Task: estimate the DFT-PBEsol result for a film, in (10-10) orientation, of In3PdIr2Mg3 (ca. 13 Å thick, in the ordered crystal's own setting, outermost In sites occupied by Al).
Answer: work function φ 4.0 eV

Task: estimate the DFT-PBEsol result for a (110)-oriented surface of GaCuLaCa (F-43m) (slab thickness = 5.1 Å).
Answer: work function φ 3.1 eV

Q: What does rVV10 give for a 2D slab of MoTaSe4 (Pmma) (2L)?
A: The work function φ is 5.6 eV.

Task: estimate the DFT (r2SCAN) result for a (100)-oriented surface of Ni3Mn (I4/mmm) (slab thickness = 5.3 Å).
Answer: work function φ 4.6 eV

Q: What does DFT-PBEsol give for a (010)-oriented surface of B5P2AsSb2 (Imm2) (slab thickness = 6.8 Å)?
A: The work function φ is 4.9 eV.

Task: estimate the rev-vdW-DF2 result for a (110)-oriented surface of Cu2AgPt (P4/mmm) (slab thickness = 7.9 Å).
Answer: work function φ 5.1 eV

Q: What does r²SCAN+SOC give for a (010)-oriented surface of HfSc4N5 (Immm) (slab thickness = 6.7 Å) (remark: doubtful)?
A: The work function φ is 2.2 eV.

Task: estimate the DFT (r2SCAN) result for a (11-20)-oriented surface of NiPt2PdGe2 (P3m1) (slab thickness = 6.0 Å).
Answer: work function φ 4.8 eV

Task: estimate the DFT (r2SCAN) result for a (10-10)-oriented surface of SnNiMn (P6_3/mmc) (slab thickness = 11.2 Å).
Answer: work function φ 4.7 eV

Q: What does DFT (LDA) give for a (110)-oriented surface of MoAlZrN3 (I4mm) (slab thickness = 4.3 Å)?
A: The work function φ is 3.5 eV.

Q: What does DFT-PBEsol give for the (0001) surface of Sn2Se3 (R-3c) (13.0 Å film)?
A: The work function φ is 4.7 eV.

Task: estimate the DFT-PBEsol result for a (10-10)-oriented surface of PtCuF6 (R-3) (slab thickness = 7.2 Å).
Answer: work function φ 8.1 eV

Task: estimate the DFT-PBEsol result for a (010)-oriented surface of CrW3B4 (Imm2) (slab thickness = 7.7 Å).
Answer: work function φ 4.8 eV

Task: estimate the BEEF-vdW result for a (311)-oriented surface of CaF2-type platinum dialuminide (slab thickness = 14.2 Å).
Answer: work function φ 4.6 eV

Q: What does DFT (r2SCAN) give for a (001)-oriented surface of CuAg8 (P-1) (slab thickness = 6.1 Å) (remark: doubtful)?
A: The work function φ is 4.2 eV.

Task: estimate the DFT-PBEsol result for a (11-20)-oriented surface of Ti4SbN2S (P-6m2) (slab thickness = 7.9 Å).
Answer: work function φ 3.8 eV

Q: What does DFT (r2SCAN) give for a (11-20)-oriented surface of ZnNiPd2Sc4 (R-3m) (slab thickness = 9.2 Å)?
A: The work function φ is 3.5 eV.

Task: estimate the DFT-PBEsol result for a (100)-oriented surface of Co2CaSi2 (I4/mmm) (slab thickness = 5.8 Å).
Answer: work function φ 4.2 eV

Q: What does DFT (r2SCAN) give for the (001) surface of Au5Ag2 (C2/c) (11.2 Å film)?
A: The work function φ is 4.7 eV.

Task: estimate the DFT-PBEsol result for a (110)-oriented surface of Mo2NbTi (Fm-3m) (slab thickness = 6.7 Å).
Answer: work function φ 4.7 eV

Task: estimate the DFT (r2SCAN) result for the (100) surface of TiCuGeSi (P4/nmm) (5.4 Å film).
Answer: work function φ 4.5 eV

Task: estimate the DFT (LDA) result for a (110)-oriented surface of Pd5Sc4Ca (P4/mmm) (slab thickness = 4.7 Å).
Answer: work function φ 3.0 eV

Task: estimate the DFT-PBEsol result for a (11-20)-oriented surface of TaHf2C2N (P3m1) (slab thickness = 9.6 Å).
Answer: work function φ 3.5 eV

Task: estimate the TM result for the (110) surface of YAuAgIn (F-43m) (9.7 Å film).
Answer: work function φ 3.9 eV

Task: estimate the r²SCAN+D3(BJ)-ATM result for a 2D slab of Sc4C2F3.
Answer: work function φ 3.7 eV

Q: What does hybrid DFT (HSE06) give for a (110)-oriented surface of AuZr2B2 (Cmmm) (slab thickness = 12.2 Å)?
A: The work function φ is 3.4 eV.

Task: estimate the DFT (r2SCAN) result for a (001)-oriented surface of Au3Y (Pmmn) (slab thickness = 15.3 Å).
Answer: work function φ 3.8 eV

Q: What does DFT-PBEsol give for a (11-20)-oriented surface of Zr3N2 (R3m) (slab thickness = 9.6 Å)?
A: The work function φ is 3.3 eV.

Task: estimate the HSEsol result for the (001) surface of NiCu2Sn4 (C2/m) (10.3 Å film).
Answer: work function φ 4.4 eV

Q: What does rVV10 give for a (0001)-oriented surface of triiron silicide (P6_3/mmc) (slab thickness = 6.1 Å)?
A: The work function φ is 5.0 eV.

Task: estimate the rev-vdW-DF2 result for a (101)-oriented surface of W4VSi3 (I4/mcm) (slab thickness = 10.7 Å).
Answer: work function φ 4.7 eV

Task: estimate the r²SCAN+SOC result for a (11-20)-oriented surface of ZrScP2 (R-3m) (slab thickness = 9.2 Å).
Answer: work function φ 3.8 eV